* Cu4TlS3 (P4/mmm), neutral Cu interstitial, 32-atom cell, from the pure elements: PET-OMat-S (machine-learned potential) energy of formation 0.29 eV
* InAlS2 (Pnma), neutral S vacancy (3-fold site), 32-atom cell, from the pure elements: DFT-LDA energy of formation 3.76 eV
* Ti5InGa2 (I4/mcm), neutral In-on-Ti antisite defect (11-fold site), 32-atom supercell, elemental reference states: PET-OMat-S (machine-learned potential) energy of formation 0.76 eV
* Hf4ZrTiN6 (P3), neutral N vacancy, 36-atom supercell, elemental reference states: DFT (PBEsol) energy of formation 3.43 eV
* NbCo4Al5 (P4/mmm), neutral Nb vacancy, 40-atom cell, from the pure elements: AM05 (remark: doubtful: it includes the strain energy of another functional's geometry) energy of formation 2.02 eV
* CdHg3Zn3Te7 (R3m), neutral Zn-on-Hg antisite defect (site 2 of 3), 42-atom supercell, elemental reference states: r2SCAN+SOC (remark: doubtful: it includes the strain energy of another functional's geometry) energy of formation -0.68 eV
* Zr2V3Al (R-3m), neutral vanadium vacancy, 24-atom supercell, elemental reference states: DFT (PBEsol) energy of formation 1.72 eV
* Ti3Ir2NiAl3 (P-62m), neutral Al-on-Ti antisite defect, 27-atom supercell, elemental reference states: r2SCAN+rVV10 energy of formation 0.59 eV
* Ga4PAs2Sb (Pm), neutral Ga vacancy (next to 3 As and 1 Sb), 32-atom supercell, elemental reference states: optB86b-vdW (remark: doubtful: it includes the strain energy of another functional's geometry) energy of formation 1.77 eV
* V4CrMn (P4/mmm), neutral vanadium vacancy (next to 1 Cr, 4 Mn and 9 V), 24-atom supercell, elemental reference states: MACE-MPA-0 (machine-learned potential) energy of formation 3.18 eV
* ordered Ga0.5Al0.5P (P21/m), neutral P vacancy (next to 1 Al, 2 Ga and 1 P), 32-atom supercell, elemental reference states: HSE06 hybrid DFT (remark: doubtful: it includes the strain energy of another functional's geometry) energy of formation 2.90 eV
* CoPdNiSi6 (P3m1), neutral Pd-on-Ni antisite defect, 36-atom supercell, elemental reference states: HSE06 hybrid DFT (remark: doubtful: it includes the strain energy of another functional's geometry) energy of formation 0.44 eV
* Hf4CN3 (P4/mmm), neutral N vacancy (site 1 of 2), 32-atom supercell, elemental reference states: SCAN+rVV10 (remark: doubtful: it includes the strain energy of another functional's geometry) energy of formation 3.87 eV
* BaAu8Cu4 (C2/m), neutral Au vacancy (14-fold site), 26-atom supercell, elemental reference states: r2SCAN-L (remark: doubtful: it includes the strain energy of another functional's geometry) energy of formation 0.38 eV
* SrPdAg4 (F-43m), neutral O interstitial, 24-atom cell, from the pure elements: SOGGA (remark: doubtful: it includes the strain energy of another functional's geometry) energy of formation -1.70 eV
* Pd3NiSe6 (R3), neutral Pd vacancy (site 1 of 3), 30-atom supercell, elemental reference states: HSE06 hybrid DFT (remark: doubtful: it includes the strain energy of another functional's geometry) energy of formation 1.66 eV
* Rb4HCl2Br (P2/m), neutral Cl vacancy (site 1 of 2), 32-atom cell, from the pure elements: r2SCAN+D3(BJ)-ATM energy of formation 4.92 eV
* HfZr3NbN5 (I4mm), neutral Hf-on-Zr antisite defect (site 2 of 3), 50-atom supercell, elemental reference states: r2SCAN meta-GGA energy of formation 0.04 eV
* Ba5Ge2Bi (I4/mcm), neutral Ge vacancy, 32-atom cell, from the pure elements: r2SCAN meta-GGA energy of formation 2.19 eV
* InAl3P2Sb2 (P3m1), neutral Sb-on-In antisite defect, 32-atom supercell, elemental reference states: TM energy of formation 1.94 eV
* Sc2Se3 (C2/c), neutral Se interstitial, 30-atom cell, Se-rich: DFT (PBEsol) energy of formation 1.06 eV
* Ba2SeH2 (P-3m1), neutral H vacancy, 30-atom cell, from the pure elements: vdW-DF-C09 (remark: doubtful: it includes the strain energy of another functional's geometry) energy of formation 1.66 eV
* Cs2AgIrCl6 (Fm-3m), neutral Cs vacancy, 30-atom supercell, elemental reference states: vdW-DF (remark: doubtful: it includes the strain energy of another functional's geometry) energy of formation 5.03 eV
* HfZr3P4 (Pm-3m), neutral C interstitial, 32-atom cell, from the pure elements: r2SCAN+SOC (remark: doubtful) energy of formation 3.25 eV
* ScZrCoSi2 (C2/m), neutral Zr vacancy, 30-atom supercell, elemental reference states: optB88-vdW (remark: doubtful: it includes the strain energy of another functional's geometry) energy of formation 3.83 eV
* FrLiPo (P4/nmm), neutral interstitial Cu atom, 24-atom supercell, elemental reference states: DFT (PBEsol) (remark: doubtful) energy of formation 3.19 eV
* ZrS2Br2, neutral S-on-Br antisite defect in a sheet, 30-atom supercell, elemental reference states: r2SCAN+D3(BJ)-ATM (remark: doubtful: it includes the strain energy of another functional's geometry) energy of formation 1.98 eV
* Ga7NP2As4 (P1), neutral Ga vacancy (site 4 of 7), 28-atom supercell, elemental reference states: MACE-MPA-0 (machine-learned potential) energy of formation 2.60 eV
* TaW4MoN6 (P-6m2), neutral N vacancy (next to 3 Mo and 3 W), 48-atom supercell, elemental reference states: r2SCAN+SOC energy of formation 0.08 eV
* Mg2CdZnO4 (P4/mmm), neutral Mg vacancy (site 2 of 2), 32-atom cell, from the pure elements: MS0 (remark: doubtful: it includes the strain energy of another functional's geometry) energy of formation 6.87 eV
* La2NiPtO6 (C2/m), neutral Pt-on-La antisite defect, 30-atom supercell, elemental reference states: DFT (PBEsol) (remark: not the ground state; doubtful) energy of formation 9.50 eV
* MgAg2SiS4 (I-42m), neutral Mg-on-Si antisite defect, 32-atom supercell, elemental reference states: PBEsol+D3(BJ) (remark: doubtful: it includes the strain energy of another functional's geometry) energy of formation 0.80 eV